Calculated properties

conversion of adsorbed Cp to adsorbed CHCHCHCHCH on Ru(0001)
functional: r2SCAN+rVV10//rev-vdW-DF2
remark: the same calculation in rev-vdW-DF2 missed its lab check
forward barrier E_a,fwd, referenced to the adsorbed reactant: 0.92 eV

Mo(PF2)2(PF3)* → Mo(PF2)2* + PF3* on Mo(110)
functional: optB88-vdW//rev-vdW-DF2
remark: the same calculation in rev-vdW-DF2 missed its lab check; a ligand is bound by another atom than usual; the saddle is mainly another motion than the bond's breaking; a reactant or product has no intact minimum; further bonds break past the saddle
forward barrier E_a,fwd, referenced to the adsorbed reactant: 0.07 eV

CCHCHCCHC* → CHCCHCHC* + C* on O/Rh(111) (O precoverage = 6.0 nm⁻²), 1.01 nm² cell
functional: r2SCAN+rVV10//rev-vdW-DF2
remark: the same calculation in rev-vdW-DF2 missed its lab check on clean surfaces' barriers; the layer rearranges into a higher form than its reference, and a lower one may exist; the slab's lower magnetic state isn't used
forward barrier E_a,fwd, referenced to the adsorbed reactant: 1.40 eV
E_a of the reverse step, with the products adsorbed apart as the reference: 1.16 eV
transition-state destabilization relative to the clean surface, both energies referenced to the gas (positive = less stable): 1.23 eV

surface reaction IrO(chd)(ads) → IrO(ads) + chd(ads) on Ir(211), chd: 1,3-cyclohexadiene
functional: rev-vdW-DF2
remark: this method missed its lab check; DFT didn't follow the whole path
forward barrier E_a,fwd, referenced to the adsorbed reactant: 0.08 eV